DFT results

Au4Mn2Ca (space group I4/mmm) by r2SCAN → stabilisation energy of spiral magnetic order with respect to the lowest-energy collinear order 0.0 meV per magnetic atom, spin-spiral twist rate q 0 ° per nm, angular deviation δθ from collinearity for the nearest twisted spin pair in the magnetic spiral 0.00 deg, proportion of the spin-twist energy penalty cancelled by competing interactions 65 %
FeMnBO4 (space group Pnma) by r²SCAN+U → stabilisation energy of spiral magnetic order with respect to the lowest-energy collinear order 0.0 meV per magnetic atom, spin-spiral twist rate q 0 ° per nm, angular deviation δθ from collinearity for the nearest twisted spin pair in the magnetic spiral 0.00 deg, proportion of the spin-twist energy penalty cancelled by competing interactions 50 %
Cu2BaO3 (space group P43212) by r²SCAN+U → stabilisation energy of spiral magnetic order with respect to the lowest-energy collinear order 0.0 meV per magnetic atom, spin-spiral twist rate q 0 ° per nm, angular deviation δθ from collinearity for the nearest twisted spin pair in the magnetic spiral 0.00 deg
Mn3SiO8 (space group C2/m) by r2SCAN → stabilisation energy of spiral magnetic order with respect to the lowest-energy collinear order 2.6 meV per magnetic atom, spin-spiral twist rate q 344 ° per nm, spin-spiral wavelength λ 10 Å, angular deviation δθ from collinearity for the nearest twisted spin pair in the magnetic spiral 83 deg
AlMn2Li (space group Fm-3m) by r2SCAN → stabilisation energy of spiral magnetic order with respect to the lowest-energy collinear order 0.0 meV per magnetic atom, spin-spiral twist rate q 0 ° per nm, angular deviation δθ from collinearity for the nearest twisted spin pair in the magnetic spiral 0.00 deg, proportion of the spin-twist energy penalty cancelled by competing interactions 95 %
CuGa2O4 (space group Imma) by r²SCAN+U → stabilisation energy of spiral magnetic order with respect to the lowest-energy collinear order 0.3 meV per magnetic atom
InMnF3 (space group Pm-3m) by r²SCAN+U → stabilisation energy of spiral magnetic order with respect to the lowest-energy collinear order 0.0 meV per magnetic atom, proportion of the spin-twist energy penalty cancelled by competing interactions 10 %, angular deviation δθ from collinearity for the nearest twisted spin pair in the magnetic spiral 0.00 deg, spin-spiral twist rate q 0 ° per nm
Pr2PtGeRu2O12 (space group P312) by r²SCAN+rVV10 → stabilisation energy of spiral magnetic order with respect to the lowest-energy collinear order 0.2 meV per magnetic atom
AlFeO3 (space group C2/m) by r²SCAN+U → stabilisation energy of spiral magnetic order with respect to the lowest-energy collinear order 7.8 meV per magnetic atom, spin-spiral twist rate q 298 ° per nm, spin-spiral wavelength λ 12 Å, angular deviation δθ from collinearity for the nearest twisted spin pair in the magnetic spiral 89 deg
Mg2NiO3 (space group P-3m1) by r²SCAN+U → stabilisation energy of spiral magnetic order with respect to the lowest-energy collinear order 0.0 meV per magnetic atom, spin-spiral twist rate q 0 ° per nm, angular deviation δθ from collinearity for the nearest twisted spin pair in the magnetic spiral 0.00 deg
Rb2CuPd2S4 (space group C2/m) by r²SCAN+rVV10 → stabilisation energy of spiral magnetic order with respect to the lowest-energy collinear order 0.9 meV per magnetic atom, spin-spiral twist rate q 286 ° per nm, spin-spiral wavelength λ 13 Å, angular deviation δθ from collinearity for the nearest twisted spin pair in the magnetic spiral 73 deg
Mn6NiMg7O14 (space group R-3) by r²SCAN+U → stabilisation energy of spiral magnetic order with respect to the lowest-energy collinear order 1.4 meV per magnetic atom, spin-spiral twist rate q 321 ° per nm, spin-spiral wavelength λ 11 Å, angular deviation δθ from collinearity for the nearest twisted spin pair in the magnetic spiral 88 deg